Simulation summary

With DFT-HSE06, we obtain for rhombohedral NiSnO3 (R-3) a calculated band-gap energy of 3.37 eV.
Calculations on chalcopyrite MgSnSb2 (carriers: electrons) with PBEsol, with HSE06's band energies yield an acoustic phonon contribution to electron resistivity (to the nearest 5%) of 5 % and an electron density-of-states effective mass (HSE06) of 0.48 m_0.
Calculations on rhombohedral Na6(XeO6)(O2) (R-3) with DFT-r2SCAN yield an average volume per atom of 13.6 A^3/atom.
With DFT-r2SCAN, we obtain for orthorhombic Y2ZrO5 (Cmcm) (temperature: 300) a lattice thermal conductivity along the c axis at 300 K (BTE, r2SCAN) of 13.53 W/m·K.
Calculations on monoclinic BiSb3I2 (C2/m) with r2SCAN+rVV10 yield a K_0 of 22 GPa.
With DFT-r2SCAN, we obtain for the (13-41) surface of LaOs3IrSb12 (R-3) a specific surface energy of 1.25 J/m².
Calculations on tetragonal Ba11CdTe4O24 (I4_1/a) with r2SCAN+rVV10 yield a formation enthalpy of -2.50 eV/atom.
With DFT-r2SCAN, we obtain for cubic HfO2 a calculated band-gap energy of 4.30 eV. Experiment gives HfO2 (phase not stated) a band gap of 5.8 eV.
With DFT-r2SCAN, we obtain for orthorhombic BeSiP2 (Pna2_1) an average volume per atom of 16.7 A^3/atom.
Calculations on cubic VW7 (Im-3m) with r2SCAN+rVV10 yield a K_0 of 312 GPa.
With Meep, on r2SCAN+U with the gap of HSE06, we obtain for monoclinic Ni4TaNb3Sb4O24 (P2) (gap: HSE06, wavelength: 193, period: 100, width: 30, height: 170) a wire grid polarizer contrast ratio at 193 nm of 51.5 dB and a WGP transmittance at 193 nm of 24 %.
With DFT-r2SCAN, we obtain for triclinic Ca4LaBiTa2O12 (P1) a shear modulus of 63 GPa and an E-modulus of 162 GPa.
With r2SCAN+rVV10, we obtain for cubic CsTl3Br4 (Pm-3m) a shear modulus of 6 GPa and an E-modulus of 17 GPa.
With DFT-r2SCAN, we obtain for KBaInTe2 (R3m) an average volume per atom of 42.7 A^3/atom.
Calculations on Sn3Ge (P-4) with DFT-r2SCAN yield a density of 5.39 g cm⁻³ and a decomposition energy (negative if stable) of 47 meV per atom.
With DFT-r2SCAN, we obtain for hexagonal MoRe3Os4 (P-6m2) a density of 20.34 g cm⁻³, a decomposition energy (negative if stable) of 69 meV per atom, a cohesive energy (E_coh) of 7.61 eV/atom and a N(E_F) of 0.73 per eV per atom.
With r2SCAN+rVV10, for the best-conducting or the mean polarisation, we obtain for Bi9Te (R3m) a lowest plasmon energy for the most conductive or the average polarisation of 13.88 eV.
Calculations on tetragonal ordered Ba0.8Sr0.2O (I4/m) with DFT-HSE06 yield a calculated min. direct gap of 3.49 eV.
Calculations on orthorhombic AlTeF (Pbca) with r2SCAN+rVV10 yield a magnetization M of 0.00 μB/atom.
With DFT-r2SCAN, we obtain for rhombohedral FeRu3Si4 (R-3m) a shear modulus of 106 GPa and an E-modulus of 281 GPa.
With derived from AMSET without the carriers' screening of phonons (r2SCAN's bands fitted to HSE06's, with spin-orbit coupling), and from the phonons' Boltzmann equation (r2SCAN), we obtain for triclinic TlRh5S8 (P-1) (temperature: 300) a maximum p-type thermoelectric figure of merit at 600 K (κ_L scaled from 300 K) of 0.46.
Calculations on a (210)-oriented surface of orthorhombic SnSb2 (Cmmm) with r2SCAN+rVV10 yield a specific surface energy of 0.53 J/m².
With r2SCAN+rVV10, we obtain for a (10-11)-oriented surface of ternary skutterudite Ge3Ir2Se3 a specific surface energy of 1.20 J/m².
Calculations on trigonal Ti2TaC3 (P-3m1) with DFT-r2SCAN yield a K_0 of 285 GPa.
Calculations on the (010) surface of AgSi2As3 (Cmc21) with r2SCAN+rVV10 yield a specific surface energy of 0.64 J/m².
With DFT-r2SCAN, we obtain for BeGe4Te5 (P3m1) an ion-clamped dielectric constant (r²SCAN) of 24.83.
With DFT-r2SCAN, we obtain for tetragonal Li2Cu4AlSi (P4/mmm) a K_0 of 106 GPa.
With DFT-r2SCAN, we obtain for tetragonal BiSc4Si2O4 (I4/mmm) a K_0 of 96 GPa.
Calculations on TiVTc2 (P4/mmm) with DFT-r2SCAN yield a K_0 of 242 GPa.
With Meep, on r2SCAN with the gap of HSE06, we obtain for rhombohedral MgPdO3 (R-3) (gap: HSE06) a mask ΔBF between two pitches of 9.8 nm and an image contrast of the mask's dense lines of 92.4 %.
With r2SCAN+rVV10, we obtain for a (-111)-oriented surface of triclinic Sn8Si4TeSe5S10 (P1) a specific surface energy of 0.31 J/m².
With r2SCAN, harmonic, we obtain for cubic ordered Nb3Sn0.25Ge0.75 (Fm-3) a minimum optical phonon frequency at q = 0 (r2SCAN, imaginary given as negative) of 49 1/cm, a r2SCAN maximum zone-center phonon frequency without the nonanalytic correction of 223 1/cm, a min. cell-doubling phonon freq. (r2SCAN, imaginary as negative) of 65 1/cm, a phonon ω_min (r2SCAN, negative if imaginary, else 0) of 0 1/cm, a highest r2SCAN phonon frequency of 223 1/cm and a mean vibrational frequency from the r²SCAN functional of 148 1/cm.